Calculated properties

orthorhombic TiVGe4 in F222 by r²SCAN => density of states within about 0.2 eV of the Fermi level 0.398 states/eV per atom
VO2 in I41/amd by GGA-PBEsol => density of states within about 0.2 eV of the Fermi level 0.627 states/eV per atom, spin polarisation near the Fermi level 94.84 %, largest spin moment on one atom 1.049 μB
tetragonal MnCoNi6 in P4/mmm, -1.5% [001] uniaxial strain, lateral dimensions fixed by GGA-PBE => density of states within about 0.2 eV of the Fermi level 1.142 states/eV per atom, spin polarisation near the Fermi level -64.12 %, largest spin moment on one atom 3.253 μB, energy relative to the unstrained cell 2.006 meV/atom, uniaxial stress, positive in tension -4.141 GPa
monoclinic CuCdS2 in C2/m by LDA (VWN) => density of states within about 0.2 eV of the Fermi level 0.330 states/eV per atom, mean Fermi velocity 5.459 10⁵ m/s
orthorhombic ordered PbMgSe0.5Te1.5 in Pmmm by r²SCAN => density of states within about 0.2 eV of the Fermi level 0.024 states/eV per atom
tetragonal Hg2SnSe2Te in I4/mmm by GGA-PBEsol => density of states within about 0.2 eV of the Fermi level 0.296 states/eV per atom
trigonal MoTa2 in P-3m1 by GGA-PBEsol => density of states within about 0.2 eV of the Fermi level 0.910 states/eV per atom, shear modulus (Hill average) 66.43 GPa, Young's modulus (Hill average) 181.8 GPa, elastic constant C11 314.0 GPa, elastic constant C12 194.5 GPa, elastic constant C13 192.0 GPa
hexagonal ordered Pd2Ge0.5Si0.5 in P-6m2, constrained to the Ni4GeSi lattice by GGA-PBEsol => density of states within about 0.2 eV of the Fermi level 0.338 states/eV per atom